{"compound": "rhombohedral ordered YTe0.5Se0.5", "space_group": "R3m, rhombohedral", "system": "uniaxial strain ∥ [11-20]: +1.5%", "method": "PET-OMat-S (machine-learned potential)", "atomic volume [Å³ per atom]": 26.8}
{"compound": "CGe2Si5", "space_group": "Pmm2", "method": "DFT-LDA", "atomic volume [Å³ per atom]": 17.6}
{"compound": "Nb2NiAl8", "space_group": "P4/mmm", "method": "optPBE-vdW", "atomic volume [Å³ per atom]": 15.8}
{"compound": "orthorhombic PtCu3", "space_group": "Pmmm, orthorhombic", "method": "PET-OMAD-S (machine-learned potential)", "atomic volume [Å³ per atom]": 12.4}
{"compound": "tetragonal AlGa2PAs2", "space_group": "I-4m2, tetragonal", "system": "uniaxial strain ∥ [100]: +1%", "method": "SevenNet-l3i5 (machine-learned potential)", "atomic volume [Å³ per atom]": 22.7}
{"compound": "trigonal CuScSe2", "space_group": "P3m1, trigonal", "method": "rev-vdW-DF2", "atomic volume [Å³ per atom]": 24.3}
{"compound": "cubic MgLaRh4", "space_group": "F-43m, cubic", "method": "r2SCAN meta-GGA", "atomic volume [Å³ per atom]": 17.6}
{"compound": "rhombohedral Li2AgBiBr6", "space_group": "R3, rhombohedral", "method": "r²SCAN+D3(BJ)", "atomic volume [Å³ per atom]": 26.8}
{"compound": "tetragonal K2HfBrI5", "space_group": "I4mm, tetragonal", "method": "PET-MAD-S 1.6 (machine-learned potential)", "atomic volume [Å³ per atom]": 40.9}
{"compound": "rhombohedral CsNa2P", "space_group": "R-3m, rhombohedral", "method": "GGA-PBEsol", "atomic volume [Å³ per atom]": 31.5}
{"compound": "rhombohedral Li4SrAs2", "space_group": "R-3m, rhombohedral", "method": "r2SCAN meta-GGA", "atomic volume [Å³ per atom]": 19.1}
{"compound": "cubic ordered Hf0.5Zr0.5Pd2", "space_group": "F-43m, cubic", "method": "r2SCAN meta-GGA", "atomic volume [Å³ per atom]": 17.1}